Q: What does EAM (force field) give for TaNiCo₂ in P4/mmm, No. 123?
A: The elastic constant C44 is 114.8 GPa, the Poisson's ratio (Hill average) is 0.333, the longitudinal speed of sound in a polycrystal is 5.214 km/s, the transverse speed of sound in a polycrystal is 2.612 km/s and the elastic Debye temperature is 379.1 K.

Task: estimate the MACE-MPA-0 (machine-learned potential) result for Co₂In₂Cu in R3m, No. 160.
Answer: elastic constant C44 40.75 GPa, Poisson's ratio (Hill average) 0.382, longitudinal speed of sound in a polycrystal 3.843 km/s, transverse speed of sound in a polycrystal 1.681 km/s and elastic Debye temperature 225.3 K